Computed values

* amorphous GaZnO_x (Ga/Zn = 1/5), Zn atom (bonded to 4 O at 1.91 to 2.12 Å), quenched structure 4, no defects: r2SCAN with semicore states (remark: such values missed their lab check; a learned potential made the glass) ⁶⁷Zn quadrupole coupling C_Q (eQV_zz/h) 24.6 MHz
* amorphous In-Zn oxide (In:Zn = 1:5), Zn atom (bonded to 4 O; 3.92 Å from the defect) at an O vacancy (charge +2; the missing O was bonded to 1 In and 3 Zn; nearest metals Zn at 2.2 Å, In at 2.3 Å, Zn at 2.3 Å, Zn at 2.5 Å and Zn at 3.3 Å): HSE06 on r2SCAN geometries (remark: such values missed their lab check; a learned potential made the glass) ⁶⁷Zn quadrupole coupling C_Q (eQV_zz/h) -10.8 MHz